{"compound": "TaCl5", "space_group": "P2_1/c, No. 14", "method": "PBE+D3(BJ)", "E_f [eV/atom]": -1.41, "measured": "TaCl5 (monoclinic, C2/m): formation enthalpy -859 kJ/mol, or -1.484 eV/atom (298 K)"}
{"compound": "Ge2N2O", "space_group": "Cmc2_1, No. 36", "method": "PBEsol", "remark": "doubtful: it includes the strain energy of another functional's geometry", "E_f [eV/atom]": -0.60}
{"compound": "La2TiVO6", "space_group": "P4/mmm, No. 123", "method": "r²SCAN", "remark": "doubtful: it includes the strain energy of another functional's geometry", "E_f [eV/atom]": -3.42}
{"compound": "CoPdSi2", "space_group": "P4/mmm, No. 123", "method": "PBEsol", "E_f [eV/atom]": -0.41}